Simulation summary

## V3P(110) in I-4, 13.1 Å thick
optB88-vdW results
remark: doubtful: it includes the strain energy of another functional's geometry
surface energy γ: 2.26 J/m2

## TiMnSb(001) in Pnma, 11.7 Å thick
r²SCAN results
remark: doubtful
surface energy γ: 1.43 J/m2

## Pb4SnS5(100) in I4/m, 9.3 Å thick
r²SCAN results
remark: doubtful: the cells may differ in a second way, such as a distortion that only some of them made, so their differences needn't come from the stated change
surface energy γ: 0.29 J/m2

## Au5Cu4Ga2(100) in C2/m, 8.5 Å thick
GGA-PBEsol results
surface energy γ: 1.32 J/m2

## Ta5W4Al(110) in P4/mmm, 4.6 Å thick
r²SCAN+SOC results
remark: doubtful: it includes the strain energy of another functional's geometry
surface energy γ: 2.85 J/m2

## WRh5(10-10) in P-62m, 16.3 Å thick
MACE-MPA-0 (machine-learned potential) results
surface energy γ: 2.58 J/m2

## Ga2Al3As3Sb2(100) in I-4m2, 6.2 Å thick
GGA-PBEsol results
surface energy γ: 0.69 J/m2

## BaSnNb2O8 in C2/m, (110) surface, 10.0 Å film
HSE results
surface energy γ: 0.72 J/m2

## BaSrZnP2 in Cmc21, (010) surface, 8.3 Å film
GGA-PBEsol results
surface energy γ: 0.71 J/m2

## Co2SnGe in P21/c, (001) surface, 10.7 Å film
PET-OMat-S (machine-learned potential) results
surface energy γ: 1.75 J/m2

## NdRh2P2 in P4/nmm, (100) surface, 4.1 Å film
GGA-PBEsol results
surface energy γ: 1.39 J/m2

## Pd2Ni(010) in Immm, 9.2 Å thick
MEAM (force field) results
surface energy γ: 1.73 J/m2

## IrPd8(001) in I4/mmm, 3.9 Å thick
GGA-PBEsol results
surface energy γ: 1.98 J/m2

## Zr2TiGe2 in P4/mbm, (101) surface, 11.6 Å film
GGA-PBEsol results
surface energy γ: 2.25 J/m2

## VMo3(110) in Fm-3m, 4.4 Å thick
GGA-PBEsol results
surface energy γ: 3.10 J/m2

## LaPt4Zn2Al in R-3m, (10-10) surface, 3.7 Å film
r²SCAN results
surface energy γ: 1.37 J/m2

## CrB in Cmcm, (100) surface, 4.3 Å film
PET-OMat-S (machine-learned potential) results
surface energy γ: 3.97 J/m2

## RbMnO4 in Pnma, (001) surface, 11.4 Å film
GGA-PBEsol results
surface energy γ: 0.11 J/m2

## Mg3HfTi2N6 in C2/m, (010) surface, 4.6 Å film
GGA-PBEsol results
surface energy γ: 2.93 J/m2

## Mg4Ir2GeSi(11-20) in P-6m2, 10.5 Å thick
DFT-LDA results
remark: doubtful: it includes the strain energy of another functional's geometry
surface energy γ: 1.60 J/m2

## Ba3SiCl2(100) in Immm, 11.7 Å thick
r²SCAN+SOC results
remark: doubtful: it includes the strain energy of another functional's geometry
surface energy γ: 0.58 J/m2

## CoTeO3 in Pnma, (001) surface, 10.5 Å film
PET-OMat-S (machine-learned potential) results
remark: not the ground state
surface energy γ: 0.42 J/m2

## TaMn4Al3(110) in P4/mmm, 6.3 Å thick
r²SCAN+rVV10 results
surface energy γ: 1.96 J/m2

## Hf6MnZn5(001) in Immm, 6.8 Å thick
r²SCAN results
surface energy γ: 1.90 J/m2